Computed values

We ran HSE06 on MgCaAuAg (F-43m) and found that its lowest optical phonon at the zone centre (negative if imaginary) is 53.58 cm⁻¹.
When CaO (Pm-3m) is calculated with r2SCAN, the energy relative to the rocksalt structure is 473.3 meV/atom.
We ran SevenNet-l3i5 (machine-learned potential) on Ni2FeMn3 (P4/mmm, no. 123) (remark: doubtful: it relaxed to a cell whose proportions differ from the given one's by over 8%) and found that its formation energy is 0.0 eV per atom.
We ran PBEsol on TiSn3C4 (R3m) and found that its bulk modulus is 144 GPa.